compound; symmetry; system; experimental value; theory; remark; result
WGeSi; I4mm, tetragonal; -; -; PET-OMat-S (machine-learned potential); -; bulk modulus B 189 GPa
AlN; -; -; -; revPBE; -; effective mass of electrons 0.29 m_e
ReSTe; F4̄3m, cubic; -; -; PBE; doubtful: the gap is so narrow that the bands may be crossed or inverted; theoretical bandgap energy 0.1 eV
ordered Nb₀.₅Ta₀.₅C; P4/mmm, tetragonal; fixed VTaC₂ cell; -; r2SCAN; -; theoretical bandgap energy 0.0 eV
SnPbS2; P4/mmm; -; SnPbS2 (teallite, Pnma): density 6.36 g/cm³ (measured on mineral); PBEsol; -; "density 6.546 g/cm^3; mean nearest-neighbour (NN) spacing 2.913 Å; unit-cell edge length a 4.121 Å; lattice parameter c 5.827 Å; Pb-site bond length averaged over the 6 nearest neighbours 2.914 Å"
Mg3Zn5O8; P3m1; P3m1 order with 25% unlike pairs; -; rigid-ion Morse (force field); -; relative energy vs. the P3m1 ordering with 38% heteroatomic pairs 0.119 meV per atom
Ga2AlP2As; P3m1; -; -; PBEsol; -; hole effective mass (harmonic mean over directions) 0.178 m_e
CoCl₂; P3̄m1, trigonal; -; -; PBEsol; -; magnetic moment per atom 1.0 μB per atom